First-principles data

trigonal Au<sub>3</sub>KS<sub>2</sub> in #164
functional: an optimally tuned hybrid (PBE-based, with a spin-orbit correction)
theoretical excess of the least direct gap over the band gap, by the optimally tuned hybrid: 0.51 eV

orthorhombic F<sub>13</sub>K<sub>5</sub>Th<sub>2</sub> in #36
functional: an optimally tuned hybrid (PBE-based, with a spin-orbit correction)
theoretical excess of the least direct gap over the band gap, by the optimally tuned hybrid: 0.03 eV

trigonal AsGa<sub>2</sub>P in #156
functional: an optimally tuned hybrid (PBE-based, with a spin-orbit correction)
theoretical excess of the least direct gap over the band gap, by the optimally tuned hybrid: 0.00 eV

trigonal lithium hexafluorosilicate in #162
functional: an optimally tuned hybrid (PBE-based)
theoretical excess of the least direct gap over the band gap, by the optimally tuned hybrid: 0.05 eV
tuned share of exact exchange at short range: 47.2 %
spread of the Wannier function that it's tuned on: 0.53 Å²

trigonal sodium lanthanum sulfide in #164
functional: an optimally tuned hybrid (PBE-based, with a spin-orbit correction)
theoretical excess of the least direct gap over the band gap, by the optimally tuned hybrid: 0.31 eV

Ba2OTe in P4/nmm
functional: an optimally tuned hybrid (PBE-based, with a spin-orbit correction)
theoretical excess of the least direct gap over the band gap, by the optimally tuned hybrid: 0.00 eV

orthorhombic strontium magnesium fluoride in #36
functional: an optimally tuned hybrid (PBE-based, with a spin-orbit correction)
theoretical excess of the least direct gap over the band gap, by the optimally tuned hybrid: 0.02 eV

Pb3TiO5 in P1
functional: an optimally tuned hybrid (PBE-based, with a spin-orbit correction)
theoretical excess of the least direct gap over the band gap, by the optimally tuned hybrid: 0.04 eV